At the r²SCAN on HSE06 geometries level, a vacancy of O next to a vacancy of O in HfZrO4 [Pc] (polar orthorhombic phase, Hf and Zr in alternate (001) planes, charge -1, spin 1/2, on the O site with 2 Hf and 2 Zr at a mean 2.19 Å and the O site with 2 Hf and 2 Zr at a mean 2.19 Å, about C1 symmetry, nucleus: Zr with 6 O at 2.07 to 2.24 Å, 3.4 Å from the atom with the most spin) (remark: not checked against measurements; this charge is never the stable one) shows a quadrupole coupling eQVzz/h of ⁹¹Zr of -36.5 MHz.
According to PBEsol on HSE06 geometries, substitutional Cl on the O site complexed with an O-site vacancy in monoclinic ZrO₂ [No. 14] (charge -2, spin 1/2, on the O site with 4 Zr at a mean 2.21 Å and the O site with 3 Zr at a mean 2.09 Å, about C1 symmetry, nucleus: Zr with 6 O at 2.08 to 2.28 Å, 3.28 Å from the atom with the most spin) (remark: not checked against measurements) has a quadrupole coupling eQVzz/h of ⁹¹Zr of 17.8 MHz.